DFT results

rev-vdW-DF2 gives cyclo[C(CH(CH2)(CH3))CHCHC(CH3)CHCH]* → cyclo[C(C(CH2)(CH3))CHCHC(CH3)CHCH]* + H* on Ru(10-15) a d(C–H) at the transition state for the bond being cleaved of 1.47 Å, a magnitude of the imaginary vibrational wavenumber at the saddle point, slab kept rigid of 639 cm⁻¹, a net QTAIM charge on the adsorbate in the transition state of -0.49 e and a ΔZPE‡ (forward) of -0.15 eV. rev-vdW-DF2 gives the splitting of adsorbed CH3C(CH)CH2 into adsorbed CH3C(CH)CH and one hydrogen adatom on the silicon-terminated (10-11) plane of hexagonal MoSi2 a d(C–H) at the transition state for the bond being cleaved of 1.60 Å, a magnitude of the imaginary vibrational wavenumber at the saddle point, slab kept rigid of 687 cm⁻¹, a net QTAIM charge on the adsorbate in the transition state of -1.80 e and a ΔZPE‡ (forward) of -0.14 eV. rev-vdW-DF2 predicts that H atom transfer from adsorbed HCN to the Si-terminated TaSi2(10-12) surface, leaving CN* (remark: the surface itself rearranges) has a d(C–H) at the transition state for the bond being cleaved of 1.55 Å, a magnitude of the imaginary vibrational wavenumber at the saddle point, slab kept rigid of 758 cm⁻¹, a net QTAIM charge on the adsorbate in the transition state of -1.52 e and a ΔZPE‡ (forward) of -0.18 eV. rev-vdW-DF2 gives *CH2CHC(C)O → *CHCHC(C)O + *H over Mo(321) a d(C–H) at the transition state for the bond being cleaved of 1.49 Å, a magnitude of the imaginary vibrational wavenumber at the saddle point, slab kept rigid of 898 cm⁻¹, a net QTAIM charge on the adsorbate in the transition state of -2.25 e and a ΔZPE‡ (forward) of -0.18 eV.